{"formula": "gaseous Ir(allyl)⁻", "case": "doublet, anion of: (allyl)iridium", "xc": "ωB97X-D3(BJ)", "Hirshfeld charge on the Ir atom [e]": -0.51, "Hirshfeld charge on the allyl ligand [e]": -0.49, "Hirshfeld spin population on the Ir atom": 0.89, "Hirshfeld spin population on the allyl ligand": 0.11}
{"formula": "gaseous IrCp(N2)", "case": "name: (cyclopentadienyl)(dinitrogen)iridium", "xc": "ωB97X-D3(BJ)", "Hirshfeld charge on the Ir atom [e]": 0.01, "Hirshfeld charge on the cyclopentadienyl ligand [e]": 0.00, "Hirshfeld charge on the dinitrogen ligand [e]": -0.02, "Hirshfeld spin population on the Ir atom": 1.41, "Hirshfeld spin population on the cyclopentadienyl ligand": 0.39, "Hirshfeld spin population on the dinitrogen ligand": 0.21}
{"formula": "gaseous IrO2I⁺", "case": "doublet, cation of: iododioxoiridium", "xc": "ωB97X-D3(BJ)", "Hirshfeld charge on the Ir atom [e]": 0.66, "Hirshfeld charge on each O atom [e]": -0.10, "Hirshfeld charge on the I atom [e]": 0.54, "Hirshfeld spin population on the Ir atom": 0.22, "Hirshfeld spin population on each O atom": 0.04, "Hirshfeld spin population on the I atom": 0.69}
{"formula": "gaseous IrCp(thf)⁻", "case": "quartet, in loosely held pieces, anion of: (cyclopentadienyl)(tetrahydrofuran)iridium", "xc": "ωB97X-D3(BJ)", "remark": "a ground state's spin is unsure", "Hirshfeld charge on the Ir atom [e]": -0.34, "Hirshfeld spin population on the Ir atom": 2.44}
{"formula": "gaseous Ir(Me-amd)(C2H4)⁻", "case": "doublet, anion of: (N,N'-dimethylacetamidinato)(ethylene)iridium", "xc": "ωB97X-D3(BJ)", "Hirshfeld charge on the Ir atom [e]": -0.03, "Hirshfeld charge on the N,N'-dimethylacetamidinato ligand [e]": -0.44, "Hirshfeld charge on the ethylene ligand [e]": -0.53, "Hirshfeld spin population on the Ir atom": 0.96, "Hirshfeld spin population on the N,N'-dimethylacetamidinato ligand": 0.04, "Hirshfeld spin population on the ethylene ligand": -0.01}
{"formula": "gaseous IrF2Cl⁻", "case": "doublet, anion of: chlorodifluoroiridium", "xc": "ωB97X-D3(BJ)", "remark": "a ground state's spin is unsure", "Hirshfeld charge on the Ir atom [e]": 0.06, "Hirshfeld charge on each F atom [e]": -0.36, "Hirshfeld charge on the Cl atom [e]": -0.33, "Hirshfeld spin population on the Ir atom": 0.86, "Hirshfeld spin population on each F atom": 0.07, "Hirshfeld spin population on the Cl atom": -0.01}
{"formula": "gaseous IrH2", "case": "name: iridium dihydride", "xc": "ωB97X-D3(BJ)", "Hirshfeld charge on the Ir atom [e]": 0.09, "Hirshfeld charge on each H atom [e]": -0.04, "Hirshfeld spin population on the Ir atom": 1.01, "Hirshfeld spin population on each H atom": 0.00}
{"formula": "gaseous IrH(CO)4⁻", "case": "doublet, anion of: tetracarbonylhydridoiridium", "xc": "ωB97X-D3(BJ)", "Hirshfeld charge on the Ir atom [e]": -0.09, "Hirshfeld charge on the H atom [e]": -0.09, "least positive Hirshfeld charge on one carbonyl ligand [e]": -0.35, "most positive Hirshfeld charge on one carbonyl ligand [e]": -0.16, "Hirshfeld spin population on the Ir atom": 0.18, "Hirshfeld spin population on the H atom": 0.04}
{"formula": "gaseous IrH2⁻", "case": "singlet, anion of: iridium dihydride", "xc": "ωB97X-D3(BJ)", "remark": "a ground state's spin is unsure", "Hirshfeld charge on the Ir atom [e]": -0.74, "Hirshfeld charge on each H atom [e]": -0.13}
{"formula": "gaseous IrCp(CO)2⁺", "case": "doublet, cation of: dicarbonyl(cyclopentadienyl)iridium", "xc": "ωB97X-D3(BJ)", "Hirshfeld charge on the Ir atom [e]": 0.22, "Hirshfeld charge on the cyclopentadienyl ligand [e]": 0.47, "Hirshfeld charge on each carbonyl ligand [e]": 0.15, "Hirshfeld spin population on the Ir atom": 0.54, "Hirshfeld spin population on the cyclopentadienyl ligand": 0.28, "Hirshfeld spin population on each carbonyl ligand": 0.09}
{"formula": "gaseous IrFCl2", "case": "name: dichlorofluoroiridium", "xc": "ωB97X-D3(BJ)", "Hirshfeld charge on the Ir atom [e]": 0.37, "Hirshfeld charge on the F atom [e]": -0.20, "least positive Hirshfeld charge on one Cl atom [e]": -0.09, "most positive Hirshfeld charge on one Cl atom [e]": -0.08, "Hirshfeld spin population on the Ir atom": 1.43, "Hirshfeld spin population on the F atom": 0.20}
{"formula": "gaseous IrCp(NCMe)", "case": "name: (acetonitrile)(cyclopentadienyl)iridium", "xc": "ωB97X-D3(BJ)", "Hirshfeld charge on the Ir atom [e]": -0.05, "Hirshfeld charge on the cyclopentadienyl ligand [e]": -0.10, "Hirshfeld charge on the acetonitrile ligand [e]": 0.15, "Hirshfeld spin population on the Ir atom": 1.46, "Hirshfeld spin population on the cyclopentadienyl ligand": 0.36, "Hirshfeld spin population on the acetonitrile ligand": 0.18}
{"formula": "gaseous Ir(MeCp)⁺", "case": "doublet, cation of: (methylcyclopentadienyl)iridium", "xc": "ωB97X-D3(BJ)", "Hirshfeld charge on the Ir atom [e]": 0.46, "Hirshfeld charge on the methylcyclopentadienyl ligand [e]": 0.55, "Hirshfeld spin population on the Ir atom": 0.76, "Hirshfeld spin population on the methylcyclopentadienyl ligand": 0.24}
{"formula": "gaseous Ir(CO)(NO)", "case": "name: carbonyl(nitrosyl)iridium", "xc": "ωB97X-D3(BJ)", "Hirshfeld charge on the Ir atom [e]": 0.09, "Hirshfeld charge on the carbonyl ligand [e]": -0.04, "Hirshfeld charge on the nitrosyl ligand [e]": -0.04}
{"formula": "gaseous Ir(hfac)(CO)⁻", "case": "doublet, anion of: carbonyl(hexafluoroacetylacetonato)iridium", "xc": "ωB97X-D3(BJ)", "Hirshfeld charge on the Ir atom [e]": -0.14, "Hirshfeld charge on the hexafluoroacetylacetonato ligand [e]": -0.57, "Hirshfeld charge on the carbonyl ligand [e]": -0.29, "Hirshfeld spin population on the Ir atom": 0.96, "Hirshfeld spin population on the hexafluoroacetylacetonato ligand": 0.05, "Hirshfeld spin population on the carbonyl ligand": -0.02}
{"formula": "gaseous Ir(PF3)4⁺", "case": "singlet, cation of: tetrakis(trifluorophosphine)iridium", "xc": "ωB97X-D3(BJ)", "Hirshfeld charge on the Ir atom [e]": -0.19, "Hirshfeld charge on each trifluorophosphine ligand [e]": 0.30}